ZrSe2, sheet
functional: PBE+rVV10L
conduction band minimum below the vacuum level: 5.56 eV

Cd₄Se₂STe [Pm]
functional: PET-OMat-S (machine-learned potential)
shear modulus (VRH average): 15.41 GPa
modulus of elasticity (Hill average): 41.35 GPa
ω_max(Γ) of the simulation cell: 244.0 cm^-1
enthalpy of mixing ΔH_mix from the Pmm2 end members Cd₄Se₃Te and Cd₄S₃Te: 2.557 meV atom⁻¹
polycrystalline Poisson's ratio ν (Hill average): 0.341
vL (polycrystal): 3.496 km s⁻¹